r2SCAN run on amorphous GaZnO_x (Ga/Zn = 1/2), Zn atom (neighbours O at 1.97, 1.98, 2.01, 2.15 and 2.36 Å; nearest metal Zn at 2.76 Å; 4.82 Å from the defect) at interstitial H (charge 0; as a hydroxyl; nearest metals Ga at 2.4 Å, Zn at 2.5 Å, Ga at 2.6 Å, Zn at 2.7 Å and Zn at 2.8 Å) (remark: a learned potential made the glass; this form is never the stable one in HSE06) finished: integrated s spin density within the atom's PAW sphere = 0.003 electrons, atomic p spin population (PAW sphere) = 0.002 electrons, local d spin magnetization in the PAW sphere = 0.001 electrons
r2SCAN+rVV10 run on Ir(111), with a quarter layer of O in fcc hollows (2×2), after adsorbing 3.9 Cl per nm², reaction HCl(g) → Cl(surface) + 1/2 H2(g), 1.02 nm² cell (remark: this method missed its lab check) finished: mean energy change of the reaction on going from zero to this coverage = -0.77 eV
RPBE on r2SCAN geometries run on amorphous Zr41Si11N48 with one Zr atom replaced by Cu, mean over sites (remark: not checked against measurements; a learned potential made the glass; some hops differ from the host atom's; some hops don't start from their lowest state; sites were chosen for an easy hop of the host's atom) finished: impurity–vacancy binding energy with a neighboring V_Zr (positive values mean attraction) = -0.85 eV
r2SCAN+rVV10//rev-vdW-DF2 run on reaction Rh(acac)* → Rh* + acac* on Rh(211), acac: acetylacetonate (remark: this method puts whole depositions too far uphill; the slab's lower magnetic state isn't used) finished: reaction energy with each species adsorbed separately = 0.03 eV
r2SCAN with HSE06 band edges run on Ge (germanium), Te_{Ge} (remark: an unsure finite-size correction; such peaks were too low in GaN; this method missed its lab check on levels) finished: peak photon energy emitted if hole capture by the +1 charge state is radiative = 0.30 eV
r2SCAN+rVV10 run on HfCl4 adsorbate on θ-TaN(0001) with 100% NH occupancy of the next N layer sites, coverage 1.12 per nm², intact (remark: an idealized termination) finished: E_def,surf = 1.07 eV, deformation energy of the adsorbate = 3.30 eV, interaction energy between the distorted adsorbate and distorted surface = -5.89 eV, change in nonlocal dispersion energy on adsorption = -0.73 eV, zero-point vibrational energy difference upon adsorption = 0.02 eV, maximum adsorbate vibrational wavenumber (harmonic approximation) = 307 1/cm
r2SCAN on r2SCAN+rVV10 geometries run on amorphous SiO2 with 4.1 OH per nm², adsorbed product of the step O-SiH(NMe2)2* → O-SiH2(NMe2)* + MeN=CH2 (earlier: SiH(NMe2)3 binds at O-H and loses NMe2 as HNMe2), coverage 0.69 per nm² (remark: one small patch, and a learned potential made the glass; the surface is metastable, as it has a lower form; the product may have lower forms) finished: adsorbate-induced VL shift vs. the surface before adsorption = -0.16 eV
HSE06 (partly with r2SCAN force constants) + T-matrix and Boltzmann transport run on ZnInGaO4 (indium gallium zinc oxide) in R3m, rhombohedral, Sb_{Zn}, ordered model, charge +1, no free-carrier scattering, 1e20 defects/cm³ (remark: the same calculation in r2SCAN missed its lab check on dopants that give free carriers; the defect's scattering is probably a little low; the real, disordered material conducts heat much less well) finished: κ_L (⊥ c, 300 K) = 14.4 W/(m·K), lattice thermal conductivity along the c axis at room temperature = 9.38 W/(m·K)
HSE06 ΔSCF on r2SCAN geometries run on 4H-silicon carbide in P63mc, hexagonal, C_{i}–H_{i} center, 4H polytype, charge +1, on the C site with 4 Si at 1.88 to 1.90 Å, atom: C with 1 H at 1.09 Å, 1 C at 1.34 Å and 2 Si at 1.86 Å, part of the defect (remark: such values missed their lab check; it made C-H's shift too negative) finished: ΔE_B(C 1s) relative to the perfect-crystal C site average = 1.35 eV
rev-vdW-DF2//r2SCAN+rVV10 run on SiH4 adsorbed on fluorinated rutile SnO2(110), with 4.7 terminal F and 4.7 bridging F per nm², coverage 0.78 per nm², intact (remark: not checked against measurements; depends on the slab's thickness; at best metastable, as a reacted form is lower in r2SCAN+rVV10) finished: binding energy to the surface (negative if bound) = -0.19 eV
scalar-relativistic LDA run on two-atom system of uncharged N and La in free space, lowest electronic state found, relative to the separate atoms (remark: not checked against measurements) finished: energy relative to the separated atoms at R = 0.2 Å = 7209.4 eV, energy relative to the separated atoms at R = 0.25 Å = 4429.1 eV, energy relative to the separated atoms at R = 0.3 Å = 2915.2 eV, energy relative to the separated atoms at R = 0.35 Å = 2024.5 eV, energy relative to the separated atoms at R = 0.4 Å = 1447.4 eV, energy relative to the separated atoms at R = 0.45 Å = 1047.6 eV
HSE06 run on MgO (magnesium oxide), Hf_{Mg}, charge +2 finished: on-site IFC of Hf (isotropic) = 29.5 eV/Å²
PBE0-D3(BJ)//ωB97X-D3(BJ) run on the gas-phase dissociative electron attachment e⁻ + Ti(MeCp)F3 → Ti(MeCp)F2⁻ + F (remark: not checked against measurements; a ground state's spin is unsure) finished: E_th (thermochemical, 0 K) = 4.67 eV
TASK run on regular Si atom (as a self-trapping site) near the interface of monoclinic HfO2(001) on amorphous SiO2, 0.6 Å into the amorphous SiO2 from interface 1, at a site bonded to 4 O (remark: one site in one model; the carrier is trapped on other atoms nearby; the same calculation in HSE06 missed its lab check) finished: effective correlation energy U_eff at charge state +1 = -0.07 eV, effective correlation energy U_eff at charge state 0 = 5.04 eV
r2SCAN-D4//ωB97X-D3(BJ) run on gas-phase ligand-exchange reaction NbCl5 + AlH3 → NbHCl4 + AlH2Cl (remark: not checked against measurements) finished: TS enthalpy at 298 K relative to separated reactants (singlet pathway, step 2 of 2) = -100.7 kJ mol⁻¹
r2SCAN ΔSCF on HSE06 geometries run on Si4O5N2/Si(001) interface, O atom (bonded to 2 Si at 1.63 to 1.64 Å with an angle of 147°; 2.7 Å from the defect's centre; 2.7 Å into the amorphous Si4O5N2 from the interface) at a Si dangling bond (backed by three Si, a model of the Pb1 centre) with added OH (charge 0; 0.1 Å into the amorphous Si4O5N2 from the interface) in a stack (remark: atoms' shifts narrowly missed their lab check; one small model of the interface) finished: XPS binding-energy shift of O 1s from the same atom's defect-free value = 0.37 eV